Simulation summary

Calculations on an O atom (bonded to H, and to Ta of the surface) of intact adsorbed OH on bare cubic TaN(100), distorted (coverage 0.65 per nm²) with r²SCAN+rVV10 (remark: the thin slab distorts; the surface is metastable, as it has a lower form) yield a bond length d(O-H) of 0.96 Å, a distance from adsorbate O to the bonded surface Ta atom of 1.94 Å and a vertical position with respect to the top non-H surface atom prior to adsorption of 1.5 Å.
With r²SCAN+rVV10, we obtain for a surface O atom (bonded to 2 H and Ga; donating 2 H bonds to O; level with the adsorbate-free surface's top heavy atom) beside reacted hexafluoroacetylacetone (enol) (split into C5HF6O2 (with no bond to the surface) and H (on O)) on GaN(0001) with 75% OH and 25% H2O on the top-layer Ga sites (at a coverage of 0.95/nm²) (remark: the slab has an unscreened polarization field; the surface is metastable, as it has a lower form; other products may be lower) a bond length d(O-H) of 1.03 Å, a bond length d(O-Ga) of 1.91 Å and a shortest H···O distance as hydrogen-bond donor of 1.45 Å.
With r²SCAN+rVV10, we obtain for a surface O atom (bonded to H and Ga, and to Ti of the adsorbate; donating an H bond to O; 1.4 Å below the adsorbate-free surface's top heavy atom) beside the adsorbed product of the step O-Ti(OiPr)3* + H2O → O-Ti(OH)(OiPr)2* + iPrOH (earlier: Ti(OiPr)4 binds at O-H and loses OiPr as iPrOH) on amorphous InGaZnO4 surface at a coverage of 6.9 OH per nm² (at a coverage of 0.86/nm²) (remark: one small patch, and a learned potential made the glass; the surface is metastable, as it has a lower form; the product may have lower forms) a bond length d(O-H) of 0.97 Å, a bond length d(O-Ga) of 1.98 Å, an O(surface)-Ti(adsorbate) bond distance of 2.00 Å and a donated H-bond length (H···O) of 2.13 Å.
With r²SCAN+rVV10, we obtain for a surface O atom (bonded to H and 2 Ti; 1.2 Å below the adsorbate-free surface's top heavy atom) beside intact adsorbed SiF4 on hydroxylated anatase TiO2(001), with 4.7 terminal OH per nm² (coverage 0.78 per nm²) (remark: the real surface's full reconstruction is left out) a bond length d(O-H) of 0.97 Å, a min. O-Ti bond distance of 1.89 Å and a distance from O to its farthest bonded Ti neighbor of 2.16 Å.